Simulation summary

Calculations on B12SiC in R3m with PBEsol (remark: doubtful: the cell and its end members may not have kept one structure) yield a mixing enthalpy with respect to R-3m B6C and R-3m B6Si of -19.24 meV/atom.